Simulation summary

r²SCAN, against HSE06's band edges predicts that interstitial O in InAsS4 (I-4) (remark: relaxed again to a volume 9% larger than its try's) has a defect donor level below the conduction band edge of 2.11 eV, a defect acceptor level above the valence band edge of 2.49 eV and a deepest defect level measured from the nearest band edge of 0.93 eV.
a hydrogen-like model (on r²SCAN's band mass) predicts that Pᵢ in rhombohedral ordered In₁.₅Al₀.₅O₃ (R-3) (remark: a hydrogen-like estimate) has a defect donor level below the conduction band edge of 0.03 eV.